Calculated properties

Calculations on HgCdTe2 in Pmm2 with Stillinger-Weber (force field) (remark: without LO-TO splitting) yield a top zone-centre optical mode of 199 cm⁻¹. Calculations on ZrSnSi2CGe3 in Cm with r2SCAN yield a calculated band gap of 0.00 eV. Calculations on gallium tantalate in I41md with r2SCAN yield a direction-averaged hole mass mh (harmonic mean) of 1.908 m_0. Calculations on Ga2InTe2Se in Cm (+3% (001) biaxial strain) with r2SCAN+rVV10 yield a mean atomic volume of 31.9 Å³/atom. Calculations on BaCF in C2/m (+2.4% (001) biaxial strain) with PBEsol yield a static dielectric constant of 9.6. Calculations on InAlPSb in Cm with PBEsol (remark: doubtful) yield an average electronic part of the relative permittivity of 12.54 and a polarization-averaged long-wavelength refractive index of 3.541. With HSE06, we obtain for CoAg3 in I4/mmm (remark: not the ground state; doubtful: differences from other cells or methods may come from unequal k-meshes, smearings or other settings; without LO-TO splitting) a top zone-centre optical mode of 174 cm⁻¹. Calculations on GaInSc4N2 in P-6m2 with LDA (remark: doubtful: it includes the strain energy of another functional's geometry) yield a ΔHf of -1.49 eV atom⁻¹. Calculations on ZnGa2STe2Se in P1 (+1.6% biaxial strain in the (100) plane, other dimensions held) with r2SCAN yield a static dielectric constant of 10.9. Calculations on SnCuLiMgS4 in I-4 (+1% (001) biaxial strain) with HSE06 yield a lowest Γ-point phonon frequency excluding acoustic modes (imaginary reported as negative) of 83.97 cm⁻¹. With SevenNet-0 (machine-learned potential), we obtain for In2MgSeS3 in P1 (+3.6% [100] uniaxial strain, lateral dimensions fixed) a ΔE vs. the undeformed cell of 4.095 meV per atom and a uniaxial stress (tension positive) of 1.316 GPa. With r2SCAN+rVV10, we obtain for Cd3BeS2Se2 in R3m (+1% (10-10) biaxial strain) a mean atomic volume of 24.0 Å³/atom. Calculations on Ti2CN in P63/mmc with r2SCAN yield a density of 5.031 g/cc, a ⟨dNN⟩ of 2.143 Å, an a of 3.016 Å, a lattice parameter c of 10.20 Å and a mean distance d_avg of the 6 nearest atoms from the Ti site of 2.159 Å. With AM05, we obtain for SnInF5 in Immm a calculated minimum direct band gap of 2.288 eV. With PBEsol, we obtain for aluminium phosphide in P42/mnm (+1.5% (100) biaxial strain) a mean atomic volume of 21.6 Å³/atom. Calculations on Cd2KCsP2 in C2/m with HISS yield a calculated band gap of 1.32 eV.